## PaRb2S3 (space group C2/m, no. 12)
r2SCAN+rVV10 results
effective mass of electrons at an angle of 18° to the normal of the ab plane: 5.4 m_0
conduction-band effective mass at 18° from the a axis: 7.2 m_0
electron effective mass along the b axis: 12 m_0

## 4H-aluminum nitride
r²SCAN results
electron effective mass in the ab plane: 0.46 m_0
me* along c: 0.45 m_0

## MnPbBaS3 (space group Cmcm, no. 63)
r2SCAN+rVV10 results
me* along c: 0.36 m_0
me*[100]: 2.1 m_0
electron effective mass along the b axis: 4.4 m_0

## AuKFrSb (space group P2_1/m, no. 11)
r2SCAN+rVV10 results
electron effective mass along the b axis: 0.22 m_0
me*[100]: 0.43 m_0
out-of-plane (⊥ ab) electron effective mass m*: 1.1 m_0

## Cr3NiLi3S8 (space group R-3m, no. 166)
r²SCAN results
electron effective mass in the ab plane: 0.55 m_0
me* along c: 0.92 m_0

## CsAuSe2O8 (space group C2/m, no. 12)
r²SCAN results
electron effective mass along the b axis: 0.69 m_0
electron effective mass along a direction 5° from [001]: 32 m_0

## SnTiO4 (space group I4_1md, no. 109)
r²SCAN results
electron effective mass in the ab plane: 1.6 m_0
me* along c: 0.70 m_0

## FrCmTe2 (space group P63/mmc)
r2SCAN+rVV10 results
electron effective mass in the ab plane: 0.49 m_0
me* along c: 0.70 m_0

## AgMg3Cl8 (space group C2/m)
r2SCAN+rVV10 results
electron effective mass along the b axis: 8.6 m_0
electron effective mass along a direction 10° from [001]: 13 m_0
conduction-band effective mass 10° off the bc-plane normal: 30 m_0

## CeHTe (space group P-6m2, no. 187)
r²SCAN results
electron effective mass in the ab plane: 2.1 m_0
me* along c: 2.3 m_0

## C6H8Cl8N4Pt (space group Pnnm, no. 58)
r2SCAN+rVV10 results
me* along c: 1.1 m_0
me*[100]: 20 m_0

## Cs5NaBr6 (space group C2/m)
r2SCAN+rVV10 results
electron m* at 15° relative to [101]: 0.39 m_0
electron m* at 14° relative to [10−1]: 0.40 m_0
electron effective mass along the b axis: 0.41 m_0

## InNF (space group C2/m, no. 12)
r2SCAN+rVV10 results
me*[100]: 0.40 m_0
electron effective mass along the b axis: 0.45 m_0
out-of-plane (⊥ ab) electron effective mass m*: 3.6 m_0

## TiAlCa2O5 (space group Cc, no. 9)
r2SCAN+U results
electron effective mass along the b axis: 0.72 m_0
me* along c: 0.77 m_0
electron effective mass perpendicular to the bc plane: 21 m_0

## cesium antimony iodide (Cs3Sb2I9) (space group P6_3/mmc, no. 194)
r2SCAN+rVV10 results
electron effective mass in the ab plane: 0.27 m_0
me* along c: 1.1 m_0

## Cr2MgF12 (space group P-1, no. 2)
r2SCAN+U+rVV10 results
effective mass of electrons (11° from the normal to the a–c plane): 6.2 m_0
conduction-band effective mass at 11° from the a axis: 9.4 m_0

## DyTb2Tl3Se6 (space group C2/m, no. 12)
r2SCAN+rVV10 results
me*[100]: 0.49 m_0
electron effective mass along the b axis: 0.51 m_0
out-of-plane (⊥ ab) electron effective mass m*: 4.8 m_0

## KVO2(HPO4) (space group Pbca)
r²SCAN results
me*[100]: 1.9 m_0

## Ga5PdLa3O14 (space group P321, no. 150)
r²SCAN results
electron effective mass in the ab plane: 43 m_0
me* along c: 2.2 m_0

## C14H15Br2NO (space group P-1, no. 2)
r2SCAN+rVV10 results
conduction-band effective mass at 23° from the a axis: 2.5 m_0
effective electron mass m*e (∥ [1−10]): 4.2 m_0

## TiSi2O6 (space group Pbca, no. 61)
r²SCAN results
me* along c: 7.6 m_0
me*[100]: 11 m_0

## Zn2RaP2 (space group I4/mmm, no. 139)
r²SCAN results
electron effective mass in the ab plane: 0.20 m_0
me* along c: 1.1 m_0

## Ag5ZnF8 (space group I-4)
r²SCAN results
electron effective mass in the ab plane: 8.0 m_0
me* along c: 13 m_0

## TiGaLaO5 (space group C2/c, no. 15)
r²SCAN results
me* along c: 0.85 m_0
electron effective mass perpendicular to the bc plane: 2.8 m_0
electron effective mass along the b axis: 4.1 m_0

## ErCsGeTe3 (space group P2_1/m, no. 11)
r2SCAN+rVV10 results
electron effective mass along the b axis: 0.13 m_0
conduction-band effective mass 6° off the bc-plane normal: 1.8 m_0
electron effective mass along a direction 6° from [001]: 6.0 m_0

## Li2CuTaS4 (space group Pmn21)
r²SCAN results
me*[100]: 1.1 m_0
me* along c: 2.4 m_0
electron effective mass along the b axis: 3.1 m_0

## Co2SrRaO6 (space group Amm2, no. 38)
r2SCAN+U results
me*[100]: 7.0 m_0

## β′-MoO3 (space group P21/c)
r²SCAN results
me*[100]: 0.37 m_0
electron effective mass along the b axis: 0.61 m_0
out-of-plane (⊥ ab) electron effective mass m*: 11 m_0

## NaAlSeS (space group Cc)
r²SCAN results
conduction-band effective mass 4° off the bc-plane normal: 0.27 m_0
electron effective mass along the b axis: 0.28 m_0
electron effective mass along a direction 4° from [001]: 0.30 m_0

## Ca3BaGe2 (space group Pmc2_1, no. 26)
r²SCAN results
me*[100]: 0.14 m_0
me* along c: 0.51 m_0
electron effective mass along the b axis: 0.61 m_0

## C13H14Cl2N4OZn (space group P2/c, no. 13)
r2SCAN+rVV10 results
conduction-band effective mass 5° off the bc-plane normal: 1.9 m_0
electron effective mass along the b axis: 9.5 m_0

## C19H16F4O (space group P-1, no. 2)
r2SCAN+rVV10 results
conduction-band effective mass at 11° from the a axis: 2.9 m_0
electron m* at 20° relative to [01−1]: 19 m_0